Computed values

Compound	Space group	System	Method	Result
N2TaW	P4/mmm, #123	-	DFT (PBE)	density of states within about 0.2 eV of the Fermi level 0.484 states/eV per atom
FeLa2O6Sc	P4/mmm, #123	external pressure of 9 GPa	TPSS	density of states within about 0.2 eV of the Fermi level 0.372 states/eV per atom; spin polarisation near the Fermi level -81.31 %; largest spin moment on one atom 1.964 μB